At the r2SCAN+U level, CaCo2O4 in I41/a shows a density of 4.76 g/cm³ and an energy above competing phases of 103 meV/atom. At the r2SCAN level, VSb2 in I4/mcm shows a density of 7.60 g/cm³, an energy above competing phases of 98 meV/atom, a cohesive energy of 3.32 eV/atom and a states at Fermi level of 0.45 per eV per atom. According to r2SCAN, RbHf5N6 in P63/mmc has a density of 11.33 g/cm³, an energy above competing phases of 35 meV/atom, a cohesive energy of 6.81 eV/atom and a states at Fermi level of 0.22 per eV per atom. According to r2SCAN, Np4CN3 in Pm-3m has a density of 13.33 g/cm³ and a cohesive energy of 6.15 eV/atom. At the r2SCAN+rVV10 level, KSrBi(BO3)2 in P21/m shows a density of 5.02 g/cm³, an energy above competing phases of 35 meV/atom and a cohesive energy of 5.61 eV/atom. According to r2SCAN, NaCaSbO4 in P4122 has a density of 4.11 g/cm³, an energy above competing phases of 32 meV/atom and a cohesive energy of 4.66 eV/atom. According to r2SCAN+rVV10, Cs2Cu2SnS4 in Ibam has a density of 4.68 g/cm³ and a cohesive energy of 3.68 eV/atom. At the r2SCAN level, CaY2Ir2GeSi2 in Cmcm shows a density of 7.78 g/cm³, an energy above competing phases of 43 meV/atom, a cohesive energy of 5.74 eV/atom and a states at Fermi level of 0.45 per eV per atom.